First-principles data

When interstitial hydrogen close to the interface of a-Al₂O₃ on 1L WSe₂ (d = 3.3 Å from interface 2 into a-Al₂O₃, bonding: 1 O (q = +1), 2 Al (q = -1)) is calculated with r2SCAN+rVV10 (remark: one site in one model; shallow levels aren't counted; includes a wider rearrangement of the stack), the stable charge state with the Fermi level at the VBM of monolayer WSe₂ is 1 e and the energetically favored charge state for a Fermi energy at the bottom of the conduction band of single-layer WSe₂ is -1 e.